- AlGa₂In (P4/mmm): r2SCAN meta-GGA cell volume per atom 19.5 Å3/atom
- Cr₂ZrSiC₄ (P3m1): HSE06 hybrid DFT density of states N(E) averaged over approximately EF ± 0.2 eV 0.154 states/eV per atom, polycrystalline shear modulus in the Voigt-Reuss-Hill approximation 34.18 GPa, VRH-averaged elastic modulus E 97.04 GPa, elastic modulus C11 320.9 GPa, elastic modulus C12 170.2 GPa, elastic modulus C13 123.8 GPa
- ZrHfAsP (P6̄m2): r2SCAN meta-GGA cell parameter a 3.736 Å, lattice constant c 12.63 Å, mass density 8.169 g cm⁻³, average nearest-neighbor distance ⟨dNN⟩ 2.624 Å
- Ge₂SiN₄ (Imma), -2.25% (001) biaxial strain, out-of-plane dimension fixed: r2SCAN meta-GGA average nearest-neighbor distance ⟨dNN⟩ 1.863 Å, shortest center-to-vertex distance in the Si coordination polyhedron 1.879 Å, longest Si–neighbour distance in the first coordination sphere 1.881 Å
- K₄SiGeAs₄ (I222): AM05 cell volume per atom 30.4 Å3/atom
- Hg₂Br₃I (Cm), under 1 GPa: DD-r2SCANH computed electronic band gap 3.47 eV
- Ni₅V (C2/m), +0.5% uniaxial strain parallel to [001]: r2SCAN meta-GGA cell volume per atom 10.7 Å3/atom
- Li4AuBr5 (R3m): vdW-DF-cx formation energy from the elements -1.41 eV per atom